Simulation summary

Within HISS, the S-Au pair (S$_\text{Si}$–Au$_\text{Si}$) in Si (N↑ − N↓ equivalent to 1 μB at q = 0 and 0 μB at q = -1) is found to have a mass-weighted displacement ΔQ between the charge states (0/-1) of 2.17 amu^½ Å and a largest displacement of an atom between the charge states (0/-1) of 0.11 Å.

Within ωB97M-V/SMD//B3LYP-D4, the aqueous reaction CH3C(O)OOH + GeF(OH)(SiH3)2 → CH3COOH + GeF(OH)(SiH3)(OSiH3) (undissociated molecules at 1 mol/L in pure water, no explicit solvent) (remark: checked against only a few measurements) is found to have a Gibbs energy of reaction at 25 °C of -458.6 kJ/mol and an electronic energy of reaction of -462.8 kJ/mol.

Within PBEsol on HSE06 geometries, the Mn-B pair (Mn$_\text{Ga}$–B$_\text{Ga}$) in GaN (Q = 0, S = 2, ~C1) is found to have a net spin on all the B atoms of 0.02 electrons, a net spin on all the Ga atoms of 0.13 electrons, a net spin on all the Mn atoms of 3.58 electrons and a net spin on all the N atoms of 0.27 electrons.

Within r²SCAN, Zr at the Cu/α-Al$_2$O$_3$ coincidence phase boundary, (111) plane of Cu against the Al-terminated (0001) plane of α-Al$_2$O$_3$ (substituting on the most compressed Cu site, one solute atom per 0.72 nm², matched at 13:4 surface cells, rotated by 13.9°, Al$_2$O$_3$ strained by -4.2% and -4.2%) (remark: not checked against measurements; an idealized interface, with no sites tried inside the Al2O3; the cell's two interfaces act on each other across the thin layer) is found to have a segregation energy from a substitutional site in bulk Cu (negative if bound) of -2.04 eV.